Calculated properties

SiO₂(101̄0) α-quartz surface bearing 7.6 vicinal silanols/nm², reaction O-H* + AlMe3 → O-AlMe2* + CH4 (first ligand exchange), surface cell area 1.31 nm² by transition-state theory on HSE06-D3(BJ)//r2SCAN+rVV10 (remark: r2SCAN+rVV10 missed its lab check on barriers) => log10 of the gas-surface reaction rate in s⁻¹ per free site at a reactant gas pressure of 1 Torr and 400 °C 4.0, log10 k (s⁻¹) for barrier crossing from the adsorbed state, 100 °C 6.8, log10 k (s⁻¹) for barrier crossing from the adsorbed state, 200 °C 8.0, log10 k (s⁻¹) for barrier crossing from the adsorbed state, 300 °C 8.8, log10 k (s⁻¹) for barrier crossing from the adsorbed state, 400 °C 9.3